First-principles data

compound	system	functional	remark	result
Ga2O3 (amorphous)	O atom (neighbours Ga at 1.84 Å (which has 4 O), Ga at 1.85 Å (4 O), Ga at 2.13 Å (5 O)), defect-free quenched configuration #7, spectral broadening 1 eV, measured ZnO peak used as the energy calibration standard	LAK with a full core hole on r²SCAN geometries	such values missed their lab check; a learned potential made the glass	O K-edge absorption onset at a cross section of 0.25 Mb 532.54 eV; centre of gravity of the oxygen K-edge X-ray absorption spectrum over 528–548 eV 538.78 eV; O K-edge XAS peak position (1st of 4 peaks) 534.3 eV; energy of the 2nd of 4 maxima in the oxygen K-edge X-ray absorption spectrum 538.3 eV; energy of the 3rd of 4 peaks in the O K-edge XAS spectrum 543.7 eV; position of the 4th of 4 absorption peaks at the O K edge 546.8 eV
indium zinc oxide (amorphous, 1 In per 2 Zn)	O atom (neighbours In at 2.12 Å (which has 6 O), In at 2.18 Å (6 O), Zn at 2.20 Å (5 O), In at 2.28 Å (5 O)), defect-free quenched configuration #6, spectral broadening 1 eV, measured ZnO peak used as the energy calibration standard	r²SCAN with a full core hole	such values missed their lab check; a learned potential made the glass	O K-edge absorption onset at a cross section of 0.25 Mb 531.22 eV; centre of gravity of the oxygen K-edge X-ray absorption spectrum over 528–548 eV 538.39 eV; O K-edge XAS peak position (1st of 4 peaks) 532.7 eV; energy of the 2nd of 4 maxima in the oxygen K-edge X-ray absorption spectrum 536.0 eV; energy of the 3rd of 4 peaks in the O K-edge XAS spectrum 540.6 eV; position of the 4th of 4 absorption peaks at the O K edge 545.9 eV
amorphous In-Ga-Zn oxide (In:Ga:Zn = 2:1:3)	O atom (of a hydroxyl; neighbours In at 2.12 Å (which has 4 O), In at 2.32 Å (5 O), In at 2.60 Å (6 O); H at 0.973 Å; 0.97 Å from the defect) at interstitial H (charge +1; as a hydroxyl; nearest metals In at 2.5 Å, In at 2.7 Å, In at 2.8 Å, Zn at 2.9 Å and Zn at 3.1 Å), 1 eV broadening, energy scale calibrated to ZnO's measured peak	r²SCAN with half a core hole	such values missed their lab check; a learned potential made the glass	O K-edge absorption onset at a cross section of 0.25 Mb 532.96 eV; centre of gravity of the oxygen K-edge X-ray absorption spectrum over 528–548 eV 539.47 eV; O K-edge XAS peak position (1st of 2 peaks) 536.4 eV; energy of the 2nd of 2 maxima in the oxygen K-edge X-ray absorption spectrum 539.6 eV
amorphous multicomponent oxide with In, Ga and Zn cations in a mole ratio of 3:1:2	O atom (of a hydroxyl; neighbours In at 2.12 Å (which has 5 O), In at 2.14 Å (5 O); H at 0.981 Å; 0.98 Å from the defect) at interstitial H (charge +1; as a hydroxyl; nearest metals In at 2.6 Å, In at 2.7 Å, In at 2.7 Å, Zn at 2.9 Å and Ga at 3.0 Å), broadening = 1 eV, energy calibrated to expt. ZnO peak	LAK with a full core hole on r²SCAN geometries	such values missed their lab check; a learned potential made the glass; the structure isn't a minimum in HSE06	O K-edge absorption onset at a cross section of 0.25 Mb 533.15 eV; centre of gravity of the oxygen K-edge X-ray absorption spectrum over 528–548 eV 539.25 eV; O K-edge XAS peak position (1st of 2 peaks) 534.6 eV; energy of the 2nd of 2 maxima in the oxygen K-edge X-ray absorption spectrum 538.4 eV
gallium zinc oxide (amorphous, 1 Ga per 1 Zn)	O atom (of a hydroxyl; neighbours Ga at 1.85 Å (which has 4 O), Zn at 1.97 Å (4 O); H at 0.984 Å; 0.98 Å from the defect) at interstitial H (charge +1; as a hydroxyl; nearest metals Ga at 2.4 Å, Zn at 2.5 Å, Ga at 2.6 Å, Zn at 3.1 Å and Zn at 3.1 Å), broadening = 1 eV, energy calibrated to expt. ZnO peak	r²SCAN with half a core hole	such values missed their lab check; a learned potential made the glass; includes a lasting rearrangement of the glass	O K-edge absorption onset at a cross section of 0.25 Mb 533.90 eV; centre of gravity of the oxygen K-edge X-ray absorption spectrum over 528–548 eV 540.53 eV; energy of the sole O K-edge XANES peak 539.5 eV
amorphous InGaZnO4 of low density (5.53 g/cm³)	O atom (neighbours Zn at 1.90 Å (which has 4 O), Ga at 1.96 Å (6 O), In at 2.09 Å (6 O)), defect-free, quenched sample 7, 1 eV broadening, energy scale calibrated to ZnO's measured peak	r²SCAN with half a core hole	such values missed their lab check; a learned potential made the glass	O K-edge absorption onset at a cross section of 0.25 Mb 531.17 eV; centre of gravity of the oxygen K-edge X-ray absorption spectrum over 528–548 eV 538.95 eV; O K-edge XAS peak position (1st of 4 peaks) 533.8 eV; energy of the 2nd of 4 maxima in the oxygen K-edge X-ray absorption spectrum 536.7 eV; energy of the 3rd of 4 peaks in the O K-edge XAS spectrum 541.1 eV; position of the 4th of 4 absorption peaks at the O K edge 545.7 eV
amorphous multicomponent oxide with In, Ga and Zn cations in a mole ratio of 1:4:1	O atom (neighbours Zn at 1.88 Å (which has 4 O), Ga at 1.88 Å (4 O), Ga at 1.90 Å (5 O); 2.03 Å from the defect) at an O vacancy (charge +2; the missing O was bonded to 1 In, 2 Ga and 1 Zn; nearest metals Ga at 1.9 Å, Zn at 2.2 Å, In at 2.3 Å, Ga at 2.4 Å and Ga at 3.5 Å), broadening = 1 eV, energy calibrated to expt. ZnO peak	r²SCAN with a full core hole	such values missed their lab check; a learned potential made the glass; includes a lasting rearrangement of the glass	O K-edge absorption onset at a cross section of 0.25 Mb 532.33 eV; centre of gravity of the oxygen K-edge X-ray absorption spectrum over 528–548 eV 538.72 eV; O K-edge XAS peak position (1st of 3 peaks) 534.3 eV; energy of the 2nd of 3 maxima in the oxygen K-edge X-ray absorption spectrum 538.0 eV; energy of the 3rd of 3 peaks in the O K-edge XAS spectrum 541.0 eV
amorphous Ga-Zn oxide (Ga:Zn = 2:1)	O atom (neighbours Ga at 1.85 Å (which has 4 O), Zn at 1.94 Å (4 O), Zn at 2.09 Å (4 O), Zn at 2.14 Å (2 O); 2.93 Å from the defect) at an O vacancy (charge 0; the missing O was bonded to 1 Ga and 2 Zn; nearest metals Zn at 1.3 Å, Ga at 1.8 Å, Zn at 2.8 Å, Ga at 3.0 Å and Zn at 3.1 Å), 1 eV broadening, energy scale calibrated to ZnO's measured peak	r²SCAN with half a core hole	such values missed their lab check; a learned potential made the glass; includes a lasting rearrangement of the glass	O K-edge absorption onset at a cross section of 0.25 Mb 531.92 eV; centre of gravity of the oxygen K-edge X-ray absorption spectrum over 528–548 eV 538.56 eV; O K-edge XAS peak position (1st of 2 peaks) 536.2 eV; energy of the 2nd of 2 maxima in the oxygen K-edge X-ray absorption spectrum 546.1 eV
amorphous multicomponent oxide with In, Ga and Zn cations in a mole ratio of 1:3:2	O atom (neighbours Ga at 1.88 Å (which has 5 O), Ga at 2.01 Å (5 O), Ga at 2.03 Å (5 O), Zn at 2.18 Å (5 O)), defect-free quenched configuration #7, spectral broadening 1 eV, measured ZnO peak used as the energy calibration standard	LAK with a full core hole on r²SCAN geometries	such values missed their lab check; a learned potential made the glass	O K-edge absorption onset at a cross section of 0.25 Mb 532.72 eV; centre of gravity of the oxygen K-edge X-ray absorption spectrum over 528–548 eV 539.00 eV; O K-edge XAS peak position (1st of 2 peaks) 534.5 eV; energy of the 2nd of 2 maxima in the oxygen K-edge X-ray absorption spectrum 540.2 eV
indium gallium oxide (amorphous, 2 In per 1 Ga)	O atom (neighbours Ga at 1.90 Å (which has 5 O), In at 2.13 Å (5 O), In at 2.23 Å (6 O), In at 2.52 Å (7 O)), defect-free quenched configuration #7, spectral broadening 1 eV, measured ZnO peak used as the energy calibration standard	r²SCAN with a full core hole	such values missed their lab check; a learned potential made the glass	O K-edge absorption onset at a cross section of 0.25 Mb 531.62 eV; centre of gravity of the oxygen K-edge X-ray absorption spectrum over 528–548 eV 538.61 eV; O K-edge XAS peak position (1st of 3 peaks) 533.2 eV; energy of the 2nd of 3 maxima in the oxygen K-edge X-ray absorption spectrum 537.9 eV; energy of the 3rd of 3 peaks in the O K-edge XAS spectrum 546.1 eV
amorphous Ga-Zn oxide (Ga:Zn = 1:5)	O atom (of a hydroxyl; neighbours Zn at 1.92 Å (which has 4 O), Zn at 2.07 Å (4 O), Zn at 2.09 Å (4 O); H at 0.997 Å; 1.0 Å from the defect) at interstitial H (charge +1; as a hydroxyl; nearest metals Zn at 2.3 Å, Zn at 2.4 Å, Zn at 2.5 Å, Zn at 2.7 Å and Zn at 3.0 Å), 1 eV broadening, energy scale calibrated to ZnO's measured peak	LAK with a full core hole on r²SCAN geometries	such values missed their lab check; a learned potential made the glass	O K-edge absorption onset at a cross section of 0.25 Mb 533.86 eV; centre of gravity of the oxygen K-edge X-ray absorption spectrum over 528–548 eV 539.64 eV; O K-edge XAS peak position (1st of 2 peaks) 538.4 eV; energy of the 2nd of 2 maxima in the oxygen K-edge X-ray absorption spectrum 545.9 eV
amorphous Ga-Zn oxide (Ga:Zn = 1:2)	O atom (neighbours Zn at 1.95 Å (which has 4 O), Zn at 1.98 Å (3 O), Ga at 2.00 Å (4 O), Zn at 2.10 Å (4 O); 2.28 Å from the defect) at an O vacancy (charge 0; the missing O was bonded to 2 Ga and 2 Zn; nearest metals Ga at 1.5 Å, Zn at 1.5 Å, Ga at 1.9 Å, Zn at 2.9 Å and Ga at 3.5 Å), 1 eV broadening, energy scale calibrated to ZnO's measured peak	LAK with a full core hole on r²SCAN geometries	such values missed their lab check; a learned potential made the glass	O K-edge absorption onset at a cross section of 0.25 Mb 531.16 eV; centre of gravity of the oxygen K-edge X-ray absorption spectrum over 528–548 eV 538.57 eV; O K-edge XAS peak position (1st of 4 peaks) 533.5 eV; energy of the 2nd of 4 maxima in the oxygen K-edge X-ray absorption spectrum 536.6 eV; energy of the 3rd of 4 peaks in the O K-edge XAS spectrum 539.5 eV; position of the 4th of 4 absorption peaks at the O K edge 542.9 eV
amorphous multicomponent oxide with In, Ga and Zn cations in a mole ratio of 2:1:1	O atom (neighbours Ga at 1.83 Å (which has 4 O), Zn at 1.93 Å (5 O), In at 2.25 Å (6 O)), defect-free quenched configuration #8, spectral broadening 1 eV, measured ZnO peak used as the energy calibration standard	r²SCAN with half a core hole	such values missed their lab check; a learned potential made the glass	O K-edge absorption onset at a cross section of 0.25 Mb 532.02 eV; centre of gravity of the oxygen K-edge X-ray absorption spectrum over 528–548 eV 538.68 eV; O K-edge XAS peak position (1st of 2 peaks) 535.0 eV; energy of the 2nd of 2 maxima in the oxygen K-edge X-ray absorption spectrum 542.0 eV
indium gallium oxide (amorphous, 1 In per 1 Ga)	O atom (neighbours Ga at 1.98 Å (which has 5 O), In at 2.03 Å (4 O), In at 2.16 Å (5 O); 2.78 Å from the defect) at an O vacancy (charge +2; the missing O was bonded to 1 In and 2 Ga; nearest metals In at 2.4 Å, Ga at 2.9 Å, In at 3.3 Å, Ga at 3.4 Å and Ga at 3.5 Å), broadening = 1 eV, energy calibrated to expt. ZnO peak	r²SCAN with half a core hole	such values missed their lab check; a learned potential made the glass; includes a lasting rearrangement of the glass	O K-edge absorption onset at a cross section of 0.25 Mb 530.61 eV; centre of gravity of the oxygen K-edge X-ray absorption spectrum over 528–548 eV 538.55 eV; O K-edge XAS peak position (1st of 3 peaks) 532.1 eV; energy of the 2nd of 3 maxima in the oxygen K-edge X-ray absorption spectrum 535.4 eV; energy of the 3rd of 3 peaks in the O K-edge XAS spectrum 541.4 eV
amorphous multicomponent oxide with In, Ga and Zn cations in a mole ratio of 1:3:6	O atom (of a hydroxyl; neighbours Zn at 1.98 Å (which has 4 O), Zn at 2.05 Å (4 O), Zn at 2.08 Å (4 O); H at 0.997 Å; 1.0 Å from the defect) at interstitial H (charge +1; as a hydroxyl; nearest metals Zn at 2.4 Å, Zn at 2.4 Å, Zn at 2.5 Å, Ga at 2.6 Å and Zn at 2.6 Å), broadening = 1 eV, energy calibrated to expt. ZnO peak	r²SCAN with a full core hole	such values missed their lab check; a learned potential made the glass	O K-edge absorption onset at a cross section of 0.25 Mb 533.82 eV; centre of gravity of the oxygen K-edge X-ray absorption spectrum over 528–548 eV 539.82 eV; O K-edge XAS peak position (1st of 3 peaks) 535.9 eV; energy of the 2nd of 3 maxima in the oxygen K-edge X-ray absorption spectrum 538.8 eV; energy of the 3rd of 3 peaks in the O K-edge XAS spectrum 546.8 eV
gallium zinc oxide (amorphous, 5 Ga per 1 Zn)	O atom (neighbours Ga at 1.84 Å (which has 4 O), Zn at 2.04 Å (3 O), Zn at 2.06 Å (4 O), Zn at 2.10 Å (5 O); 2.65 Å from the defect) at an O vacancy (charge 0; the missing O was bonded to 1 Ga and 2 Zn; nearest metals Ga at 1.5 Å, Zn at 1.6 Å, Zn at 2.5 Å, Ga at 3.2 Å and Ga at 3.5 Å), broadening = 1 eV, energy calibrated to expt. ZnO peak	r²SCAN with half a core hole	such values missed their lab check; a learned potential made the glass	O K-edge absorption onset at a cross section of 0.25 Mb 532.34 eV; centre of gravity of the oxygen K-edge X-ray absorption spectrum over 528–548 eV 538.81 eV; O K-edge XAS peak position (1st of 4 peaks) 535.0 eV; energy of the 2nd of 4 maxima in the oxygen K-edge X-ray absorption spectrum 538.2 eV; energy of the 3rd of 4 peaks in the O K-edge XAS spectrum 541.3 eV; position of the 4th of 4 absorption peaks at the O K edge 546.0 eV